First-principles data

Q: What does SevenNet-0 (machine-learned potential) give for intermetallic CoAgCu2 (Pmm2, no. 25)?
A: The Hill-averaged shear modulus GH is 32.94 GPa, the VRH Young's modulus is 90.56 GPa, the ν (Hill average) is 0.375, the longitudinal sound speed in the polycrystalline material is 4.205 km/s, the shear sound speed (polycrystalline) is 1.883 km/s and the Debye temperature from elastic constants is 268.0 K.

Task: estimate the SevenNet-l3i5 (machine-learned potential) result for intermetallic Ru5Ni4 (I4/mmm, no. 139).
Answer: Hill-averaged shear modulus GH 74.12 GPa, VRH Young's modulus 204.1 GPa, elastic stiffness coefficient c11 381.2 GPa, elastic stiffness coefficient c12 201.4 GPa, elastic stiffness coefficient c13 249.3 GPa and elastic stiffness coefficient c33 326.8 GPa

Q: What does EAM (force field) give for intermetallic Ta3W3Mo2 (Cmm2, no. 35)?
A: The Hill-averaged shear modulus GH is 107.4 GPa, the VRH Young's modulus is 282.1 GPa, the ν (Hill average) is 0.313, the longitudinal sound speed in the polycrystalline material is 4.939 km/s, the shear sound speed (polycrystalline) is 2.576 km/s and the Debye temperature from elastic constants is 337.1 K.

Task: estimate the EAM (force field) result for intermetallic MoPt4Ni4 (I4/mmm, no. 139).
Answer: Hill-averaged shear modulus GH 47.83 GPa, VRH Young's modulus 133.1 GPa, elastic stiffness coefficient c11 304.1 GPa, elastic stiffness coefficient c12 111.7 GPa, elastic stiffness coefficient c13 184.5 GPa and elastic stiffness coefficient c33 272.4 GPa